Computed values

Formula & Space group & Case & observed & Theory & Result \\
\hline
nickel chromium fluoride (NiCrF6) & R-3, #148 & lattice parameters set to NiMoF6 values & - & HSE & theoretical smallest direct gap 2.846 eV; largest spin moment on one atom 1.832 μB \\
Sn2PtS4Se2 & C2/m, #12 & - & - & GW (G₀W₀@HSE06) & theoretical smallest direct gap 2.228 eV \\
Li2Bi2O2SSe & P4mm & - & - & HSE06+D3(BJ) & theoretical smallest direct gap 2.320 eV \\
Mg4InGaSb2N8 & Pm & - & - & HSE & theoretical smallest direct gap 2.420 eV \\
pyrite-type RuS2 & Pa-3, #205 & at 9 gigapascals & RuS2 (Pa-3) at ambient pressure: smallest direct gap 1.85 eV & HSE & theoretical smallest direct gap 2.187 eV \\
hafnium titanium tin carbide (HfTiSn2C4) & P3m1, #156 & (11-20) in-plane biaxial strain of -1% & - & HSE & theoretical smallest direct gap 2.053 eV \\
lead tin sulfide (Pb2SnS3) & P-3m1, #164 & - & - & HSE & theoretical smallest direct gap 0.287 eV \\
scandium indium aluminum nitride (Sc2InAlN4) & P3m1, #156 & - & - & HSE & theoretical smallest direct gap 2.771 eV \\